Calculated properties

polar orthorhombic (Pca21) Hf0.25Zr0.75O2 with Gd on 12.5% of the cation sites and compensating vacancies on 3.12% of the O sites, stress-free, one quasi-random Zr21Hf7Gd4O62 cell | DFT (PBEsol) (remark: not checked against measurements; the polar phase is strongly distorted; a more distorted form of the stress-free polar phase is lower) | ε∞ (mean): 5.27
beryllium-doped HfO2 in the polar Pca2_1 phase, Be on 9.38% of cation sites with compensating V_O on 4.69% of O sites, fully relaxed, single Hf29Be3O61 SQS | DFT (PBEsol) (remark: not checked against measurements; the polar phase is strongly distorted; a more distorted form of the stress-free polar phase is lower) | ε∞ (mean): 4.89
tetragonal (P42/nmc) Hf0.75Zr0.25O2 with uncompensated vacancies on 3.12% of the O sites, stress-free, one quasi-random Hf24Zr8O62 cell | r2SCAN+rVV10 (remark: not checked against measurements) | ε∞ (mean): 5.24
tetragonal Hf0.5Zr0.5O2 (P42/nmc), εxx = εyy = +1% referred to the polar phase's (111) plane, this phase's own lowest-energy orientation, one SQS realization, Hf16Zr16O64 | DFT-LDA (remark: not checked against measurements) | ε∞ (mean): 5.38
polar orthorhombic ZrO2 (space group Pca2_1) with 12.5% of the cations replaced by Ga and 12.5% by Ta, fully relaxed, single Zr24Ga4Ta4O64 SQS | DFT (PBEsol) (remark: not checked against measurements) | ε∞ (mean): 5.50
tetragonal (P42/nmc) Hf0.5Zr0.5O2 with Ti on 6.25% of the cation sites, clamped to the polar phase's (111) plane at +2% biaxial strain, in its own lowest orientation, one quasi-random Hf15Zr15Ti2O64 cell | DFT-LDA (remark: not checked against measurements; the tetragonal cell is distorted, and is tetragonal only on average) | ε∞ (mean): 5.41
tetragonal (P42/nmc) ZrO2 with Mg on 3.12% of the cation sites and W on 3.12% of the cation sites, stress-free, one quasi-random Zr30MgWO64 cell | hybrid DFT (HSE06) (remark: not checked against measurements; the tetragonal cell is distorted, and is tetragonal only on average) | ε∞ (mean): 4.69
monoclinic P21/c Hf0.5Zr0.5O2 with 18.8% cation-site La doping and 4.69% of O sites vacant for charge compensation, fully relaxed, single Hf13Zr13La6O61 SQS | DFT (r2SCAN) (remark: not checked against measurements; the monoclinic phase is strongly distorted) | ε∞ (mean): 4.55
monoclinic (P21/c) Hf0.5Zr0.5O2 with Y on 6.25% of the cation sites and F on 3.12% of the anion sites, stress-free, one quasi-random Hf15Zr15Y2O62F2 cell | DFT (r2SCAN) (remark: not checked against measurements) | ε∞ (mean): 4.58
t-phase HfO2 (space group P42/nmc) with 6.25 cation% In and 6.25 cation% Nb, fully relaxed, single Hf28In2Nb2O64 SQS | DFT (r2SCAN) (remark: not checked against measurements; the tetragonal cell is distorted, and is tetragonal only on average) | ε∞ (mean): 4.77
polar orthorhombic HfO2 (space group Pca2_1) with 6.25% of the cations replaced by La and 3.12% by Mo, fully relaxed, single Hf29La2MoO64 SQS | r2SCAN+rVV10 (remark: not checked against measurements) | ε∞ (mean): 4.86
polar orthorhombic (Pca21) Hf0.75Zr0.25O2 with Ba on 3.12% of the cation sites and compensating vacancies on 1.56% of the O sites, stress-free, one quasi-random Hf23Zr8BaO63 cell | DFT (r2SCAN) (remark: not checked against measurements) | ε∞ (mean): 4.77
tetragonal (P42/nmc) HfO2, clamped to the polar phase's (111) plane at -3% biaxial strain, in its own lowest orientation | DFT (r2SCAN) (remark: not checked against measurements; the tetragonal cell is distorted, and is tetragonal only on average) | ε∞ (mean): 4.47
tetragonal ZrO2:Ge (P42/nmc, Ge at 18.8% of cations), fully relaxed, single Zr26Ge6O64 SQS | DFT (PBEsol) (remark: not checked against measurements) | ε∞ (mean): 5.41
tetragonal (P42/nmc) HfO2 with La on 12.5% of the cation sites and compensating vacancies on 3.12% of the O sites, clamped to the polar phase's (111) plane at +2% biaxial strain, in its own lowest orientation, one quasi-random Hf28La4O62 cell | r2SCAN+rVV10 (remark: not checked against measurements; the tetragonal cell is distorted, and is tetragonal only on average) | ε∞ (mean): 4.65
tetragonal (P42/nmc) ZrO2:Sr with Sr at a cation-site fraction of 3.12% and compensating V_O at an O-site fraction of 1.56%, εxx = εyy = +1% referred to the polar phase's (001) plane, this phase's own lowest-energy orientation, one SQS realization, Zr31SrO63 | r2SCAN+rVV10 (remark: not checked against measurements; the tetragonal cell is distorted, and is tetragonal only on average) | ε∞ (mean): 4.96